## CrTi<sub>4</sub>O<sub>11</sub> (P2<sub>1</sub>/m)
r2SCAN meta-GGA results
high-frequency dielectric constant ε<sub>∞</sub> (r2SCAN): 6.11

## Ba<sub>2</sub>ZrNbO<sub>6</sub> (P-6m2)
r2SCAN meta-GGA results
high-frequency dielectric constant ε<sub>∞</sub> (r2SCAN): 5.16

## cadmium silicon phosphide chalcopyrite
r2SCAN meta-GGA results
high-frequency dielectric constant ε<sub>∞</sub> (r2SCAN): 9.61

## Pb<sub>3</sub>CdS<sub>4</sub> (C2/m)
r2SCAN meta-GGA results
high-frequency dielectric constant ε<sub>∞</sub> (r2SCAN): 12.04